crystal & space group & method & result \\
\hline
Ti6SiAs & Pm-3 & DFT (r2SCAN) & D$_{calc}$ 5.203 g cm⁻³; mean nearest-neighbor separation 2.546 angstrom; unit-cell parameter a 4.994 angstrom; average distance from the Ti site to its 14 nearest neighbors 2.902 angstrom \\
Ba-Sr-Ca-Mg compound BaSr$_{2}$Ca$_{3}$Mg$_{6}$ & #12 & DFT (PBEsol) & D$_{calc}$ 2.402 g cm⁻³; mean nearest-neighbor separation 3.491 angstrom; unit-cell parameter a 11.44 angstrom; unit-cell parameter b 8.160 angstrom; unit cell dimension c 9.084 angstrom; interaxial angle β in the conventional cell 109.4 deg \\
CsNa$_{4}$Cl$_{5}$ (cesium sodium chloride) & #71 & DFT (r2SCAN) & D$_{calc}$ 2.482 g cm⁻³; mean nearest-neighbor separation 2.813 angstrom; unit-cell parameter a 4.061 angstrom; unit-cell parameter b 6.276 angstrom; unit cell dimension c 21.11 angstrom; average distance from the Na site to its 6 nearest neighbors 2.945 angstrom \\
VBa$_{2}$S$_{2}$Se$_{2}$ & #139 & DFT (r2SCAN) & D$_{calc}$ 4.971 g cm⁻³; mean nearest-neighbor separation 2.707 angstrom; unit-cell parameter a 4.706 angstrom; unit cell dimension c 16.52 angstrom; average distance from the V site to its 6 nearest neighbors 2.456 angstrom \\